According to PW6B95-D3(BJ)//ωB97X-D3(BJ), the product complex of the gas-phase reaction Hf(N(CH3)2)3Cp + Si(NH2)4 → Hf(NHSi(NH2)3)(N(CH3)2)2Cp + HN(CH3)2 (singlet; second reactant: a molecular model of an amino group; surface modeled: silicon nitride) (remark: not checked against measurements) has an enthalpy relative to the separated reactants at 298 K of -60.2 kJ mol⁻¹.
At the LDA level, Ge-doped Pca21 ZrO2, 6.25% of cation sites, with (010)-layered dopants occupying adjacent cation planes in sequence (zero stress, Zr30Ge2O64 supercell, homogeneous polarization switching via the tetragonal phase) (remark: not checked against measurements) shows an energy barrier for polarization reversal of 3.9 meV per formula unit, a ΔE between final and initial polarization states, E_final − E_initial, with dopants kept on their original sites of 0.5 meV per formula unit and a half of the polarisation reversal 2P_s along the c-axis of 46.4 μC/cm2.
According to LAK on r²SCAN geometries, a Zn atom (bonded to 4 O; 3.31 Å from the defect) at interstitial H (charge -1; as H on metal; nearest metals Ga at 1.6 Å, In at 2.1 Å, Zn at 2.6 Å, Zn at 3.2 Å and Zn at 3.3 Å) in amorphous InGaZnO4 (cooled at 3 K/ps) (remark: such values missed their lab check; a learned potential made the glass; usually not the lowest form at this charge; includes a lasting rearrangement of the glass) has a ⁶⁷Zn C_Q of -13.4 MHz.
According to ωB97M-V//ωB97X-D3(BJ), gaseous Ti(NMe2)(OH)⁺ (cation of: (dimethylamido)(hydroxo)titanium) has a ground-state 2S + 1 value of 2.
At the binary-encounter-Bethe (BEB) theory on Hartree-Fock orbitals with an ωB97M-V threshold level, gaseous SiFI3 (name: fluorotriiodosilane) (remark: not checked against measurements) shows a total electron-impact ionization cross section at 70 eV of 17.7 Å², a total electron-impact ionization cross section at 100 eV of 16.4 Å², a total electron-impact ionization cross section at 200 eV of 12.3 Å², a total electron-impact ionization cross section at 500 eV of 6.88 Å² and a total electron-impact ionization cross section at 1000 eV of 4.10 Å².
At the transition-state theory on optB88-vdW//r²SCAN+rVV10 level, the reaction O-[C4H12NSi]* + Mo(NtBu)2(NMe2)2 → O-Mo(NtBu)2(NMe2)* + [C4H12NSi]NMe2 (Mo(NtBu)2(NMe2)2 = bis(tert-butylimido)bis(dimethylamido)molybdenum) at a full inhibitor layer of bis(dimethylamino)dimethylsilane (bound by SiMe2(NMe2)2 + H* → SiC4H12N* + C2H7N; 2.1 per nm²) on OH-terminated amorphous SiO2 (4.1 OH nm⁻²) (1.45 nm² periodic slab, gas held at 10 Pa) (remark: not checked against measurements; from a constrained structure, not a true saddle; one patch of a glass that a learned potential made; the slab has a lower form; with estimated vibrations) shows a base-10 logarithm of the unimolecular rate constant from the adsorbed state in s⁻¹ at 250 °C of -12.7.
According to harmonic transition-state theory on rev-vdW-DF2, the surface reaction hfac(ads) + HCOOH(ads) → Hhfac(ads) + HCOO(ads) on Rh(211) (Hhfac: hexafluoroacetylacetone (enol), hfac: hexafluoroacetylacetonate) (remark: this method missed its lab check on barriers) has a base-10 logarithm of the per-site forward rate constant in s⁻¹ at 200 °C and unit coverages of 10.7, a base-10 logarithm of the per-site forward rate constant in s⁻¹ at 300 °C and unit coverages of 10.9, a base-10 logarithm of the per-site forward rate constant in s⁻¹ at 400 °C and unit coverages of 11.1 and a log10 of the reverse rate coefficient in s⁻¹ per surface site at 300 °C, for unit coverages of the reacting species of 5.9.
At the GGA-PBEsol level, a nickel vacancy in nickel disilicide [Fm-3m, cubic] (remark: the same calculation in r2SCAN missed its lab check on diffusion in compounds) shows an activation energy for migration of 2.17 eV.
According to RPBE//rev-vdW-DF2, C2H2 adsorbed on Co(0001) (remark: the same calculation in rev-vdW-DF2 missed its lab check on binding energies) has a harmonic Gibbs free energy of adsorption at 10 Pa and 200 °C of -0.85 eV, a harmonic Gibbs free energy of adsorption at 10 Pa and 300 °C of -0.59 eV and a harmonic Gibbs free energy of adsorption at 10 Pa and 400 °C of -0.34 eV.
According to r²SCAN+rVV10, fluorinated m-HfO2(001), with 7.6 bridging F per nm², after adsorbing 5.7 HF per nm² (1.05 nm² surface cell) (remark: a rebuilt layer, which a real surface needn't reach; the starting surface has a lower form) has a highest occupied state of the slab relative to the vacuum level of -7.93 eV and an E_LUMO − E_vac of the slab of -3.29 eV.
According to harmonic transition-state theory on r²SCAN+rVV10//rev-vdW-DF2, the reaction Ru(cyclo[C(CHCH3)CHCHCHCH])* → Ru* + cyclo[C(CHCH3)CHCHCHCH]* on Ru/Si-terminated CsCl-type RuSi(110) (remark: the same calculation in rev-vdW-DF2 missed its lab check on barriers) has a log10 k_fwd (s⁻¹) at 200 °C of -8.0, a log10 k_fwd (s⁻¹) at 300 °C of -4.2, a log10 k_fwd (s⁻¹) at 400 °C of -1.6 and a log10 of the reverse rate coefficient in s⁻¹ per surface site at 300 °C, for unit coverages of the reacting species of 6.9.
According to PBEsol on HSE06 geometries, a Si vacancy (charge -2; 8.8 Å into the Si from the interface; nearest its centre are Si at 1.0 Å, Si at 2.1 Å and Si at 2.1 Å) in a stack of SiO2/Si(001) (model 3) (remark: atoms' shifts narrowly missed their lab check; one small model of the interface; the carrier is trapped on other atoms nearby) has an initial-state Si 2p binding energy shift due to the defect, for a single atom 1.0 Å from the defect centre of 0.37 eV, an initial-state Si 2p core-electron binding energy shift (ΔCEBE) induced by the defect on one atom lying 2.1 Å from its centre, the lower in value of 2 classes at that radius of -0.59 eV, a defect-induced Si 2p core-level binding energy shift (initial-state approximation, single atom at 2.1 Å from the defect centre, higher-valued of 2 groups there) of -0.52 eV, an initial-state Si 2p binding energy shift due to the defect, for a single atom 2.2 Å from the defect centre of -0.54 eV, an initial-state Si 2p binding energy shift due to the defect, for a single atom 3.4 Å from the defect centre of -0.48 eV and an initial-state Si 2p binding energy shift due to the defect, for a single atom 3.5 Å from the defect centre of -0.59 eV.